DFT results

Formula & Space group & Method & ΔH_f [eV atom⁻¹] \\
\hline
LaBrCl & Cmcm & r2SCAN+rVV10 & -2.3 \\
Rb3Ac3HfO8 & R-3m & r2SCAN & -2.9 \\
LuAc2SbO7 & Imma & r2SCAN & -3.2 \\
Rb2AgBi & Cmcm & r2SCAN+rVV10 & -0.4 \\